At the r2SCAN+rVV10 level, CuC10N4H4S4Cl2 (space group P-1) shows an effective hole mass along a direction 3° from the a axis of 3.5 m0 and a hole effective mass at 2° from the b axis of 24 m0.